{"compound": "HF + Si2O2 ring reaction (F-terminated ring, F2Si site)", "method": "MP2 (PySCF, basis: jun-cc-pV(Q+d)Z)", "activation energy barrier [eV]": 0.470}
{"compound": "elimination of C2F4 from F3Si-CF2CF3", "method": "ωB97M-V (PySCF)", "activation energy barrier [eV]": 1.829}
{"compound": "elimination of HCOF from F2(H3SiO)Si-OCHF2", "method": "CCSD(T) at the basis limit", "activation energy barrier [eV]": 1.327}
{"compound": "HF + F3Si-OH reaction", "method": "CCSD(T) at the basis limit", "activation energy barrier [eV]": 0.856, "reaction energy ΔE [eV]": -0.317}
{"compound": "HF + F3Si-OSiF3 reaction", "method": "CCSD(T) at the basis limit", "activation energy barrier [eV]": 1.082, "reaction energy ΔE [eV]": -0.150}